[r²SCAN] tetragonal K2BaSb2O7 [I4/mmm]: total magnetic moment per atom = 0.00 Bohr magnetons per atom
[r²SCAN] CrB-type NbB [Cmcm], (001) surface: electron work function = 3.41 eV; vs expt.: NbB (Cmcm): work function 3.61 eV (298 K)
[r²SCAN] hexagonal Ti10Ga3Sb3(11-22) slab [P-62m]: E_surf = 1.66 J m⁻²
[rev-vdW-DF2] orthorhombic TaSe5 [Cmcm]: D_calc = 6.44 g cm⁻³, formation energy ΔE_cp relative to the most competing phases = 63 meV/atom, N(E_F) = 0.32 per eV per atom